Simulation summary

fluoborite (Mg<sub>3</sub>BO<sub>3</sub>F<sub>3</sub>) by r2SCAN with spin–orbit coupling → valence-band spin-splitting energy 0.00 meV, linear-in-k valence-band spin-splitting parameter 0.00 eV Å, spin-splitting energy ΔE (CB) 0.00 meV, spin-splitting parameter α of the conduction band 0.00 eV Å
Na2Sr3CeO6 [C2/m] by r2SCAN with spin–orbit coupling → valence-band spin-splitting energy 0.00 meV, linear-in-k valence-band spin-splitting parameter 0.00 eV Å, spin-splitting energy ΔE (CB) 0.00 meV, spin-splitting parameter α of the conduction band 0.00 eV Å
Bi<sub>2</sub>WO<sub>6</sub> (bismuth tungstate) [C2/m, #12] by r2SCAN with spin–orbit coupling → valence-band spin-splitting energy 0.00 meV, linear-in-k valence-band spin-splitting parameter 0.00 eV Å, spin-splitting energy ΔE (CB) 0.00 meV, spin-splitting parameter α of the conduction band 0.00 eV Å
C<sub>15</sub>H<sub>11</sub>NO<sub>3</sub> [P-1, #2] by r2SCAN with spin–orbit coupling → valence-band spin-splitting energy 0.00 meV, linear-in-k valence-band spin-splitting parameter 0.00 eV Å, spin-splitting energy ΔE (CB) 0.00 meV, spin-splitting parameter α of the conduction band 0.00 eV Å
AgAlMo2O8 [C2/c] by r2SCAN with spin–orbit coupling → valence-band spin-splitting energy 0.00 meV, linear-in-k valence-band spin-splitting parameter 0.00 eV Å, spin-splitting energy ΔE (CB) 0.00 meV, spin-splitting parameter α of the conduction band 0.00 eV Å
LaAuTe2 [Pm] by r2SCAN with spin–orbit coupling → valence-band spin-splitting energy 69 meV, linear-in-k valence-band spin-splitting parameter 0.45 eV Å, spin-splitting energy ΔE (CB) 120 meV, spin-splitting parameter α of the conduction band 0.52 eV Å
N-niobium pentoxide [C2/m, #12] by r2SCAN with spin–orbit coupling → valence-band spin-splitting energy 0.00 meV, linear-in-k valence-band spin-splitting parameter 0.00 eV Å, spin-splitting energy ΔE (CB) 0.00 meV, spin-splitting parameter α of the conduction band 0.00 eV Å
C<sub>7</sub>H<sub>9</sub>AgF<sub>4</sub>O<sub>4</sub>S<sub>2</sub> [P-1, #2] by r2SCAN with spin–orbit coupling → valence-band spin-splitting energy 0.00 meV, linear-in-k valence-band spin-splitting parameter 0.00 eV Å, spin-splitting energy ΔE (CB) 0.00 meV, spin-splitting parameter α of the conduction band 0.00 eV Å